## wurtzite GaN, Be_i–P_N complex, charge +1, spin 1/2, about Cs symmetry, nucleus: Ga with 3 N at 1.92 Å and 1 P at 2.24 Å, 4.3 Å from the atom with the most spin
DD-PBE0 on HSE06 geometries results
remark: this charge is never the stable one; the isotropic part lacks core polarization
gallium-69 contact hyperfine constant: 182 MHz
b(⁶⁹Ga) (axial hf term, A∥ = a + 2b): 7.57 MHz

## monoclinic Ga2O3, vanadium incorporated on the Ga sublattice, charge +1, spin 1/2, on the Ga site with 6 O at a mean 2.00 Å, about Cs symmetry, nucleus: Ga with 4 O at 1.82 to 1.87 Å, 3.32 Å from the atom with the most spin, mean of 2 alike
HSE results
remark: the isotropic part lacks core polarization
gallium-69 contact hyperfine constant: 44.9 MHz
b(⁶⁹Ga) (axial hf term, A∥ = a + 2b): 2.23 MHz

## zincblende GaAs (space group F-43m), Cr_Ga, charge 0, spin 3/2, about C3v symmetry, nucleus: Ga with 4 As at 2.44 to 2.45 Å, 4.1 Å from the atom with the most spin, mean of 3 alike
PBEsol on HSE06 geometries results
remark: the isotropic part lacks core polarization
gallium-69 contact hyperfine constant: 57.6 MHz
b(⁶⁹Ga) (axial hf term, A∥ = a + 2b): 1.43 MHz

## monoclinic ZrO2 (space group P2_1/c), Ga_Zr–Ga_Zr complex, charge -1, spin 1/2, about C1 symmetry, nucleus: Ga with 4 O at 1.91 to 1.94 Å, part of the defect, 2.61 Å from the atom with the most spin
DD-PBE0 on HSE06 geometries results
remark: this charge is never the stable one; the isotropic part lacks core polarization
gallium-69 contact hyperfine constant: -44.8 MHz
b(⁶⁹Ga) (axial hf term, A∥ = a + 2b): -0.98 MHz

## zincblende GaP, Nb_Ga, charge +1, spin 1/2, about D2d symmetry, nucleus: Ga with 4 P at 2.35 to 2.41 Å, 3.88 Å from the atom with the most spin, mean of 4 alike
r²SCAN on HSE06 geometries results
remark: the isotropic part lacks core polarization; in a test radical the isotropic part was over 25% off the all-electron value
gallium-69 contact hyperfine constant: 5.76 MHz
b(⁶⁹Ga) (axial hf term, A∥ = a + 2b): -0.79 MHz

## ZrHfO4 (space group Pc), Y_Hf–Ga_Hf complex, polar orthorhombic phase, Hf and Zr in alternate (001) planes, charge -1, spin 1/2, about C1 symmetry, nucleus: Ga with 6 O at 1.95 to 2.10 Å, part of the defect, 1.95 Å from the atom with the most spin
HSE results
remark: a lower, rearranged state exists; the isotropic part lacks core polarization
gallium-69 contact hyperfine constant: -110 MHz
b(⁶⁹Ga) (axial hf term, A∥ = a + 2b): -1.30 MHz

## bixbyite In2O3, N_O–Ga_In complex, charge +2, spin 1/2, on the In site with 6 O at a mean 2.19 Å, about C1 symmetry, nucleus: Ga with 4 O at 1.91 to 2.05 Å and 1 N at 1.92 Å, part of the defect, 1.92 Å from the atom with the most spin
HSE results
remark: the isotropic part lacks core polarization
gallium-69 contact hyperfine constant: -100 MHz
b(⁶⁹Ga) (axial hf term, A∥ = a + 2b): 3.06 MHz

## α-quartz SiO2 (space group P3_221), Ga_Si–Al_Si complex, charge -1, spin 1/2, about C1 symmetry, nucleus: Ga with 4 O at 1.78 to 1.90 Å, part of the defect, 1.9 Å from the atom with the most spin
HSE results
remark: the isotropic part lacks core polarization
gallium-69 contact hyperfine constant: -77.6 MHz
b(⁶⁹Ga) (axial hf term, A∥ = a + 2b): 1.72 MHz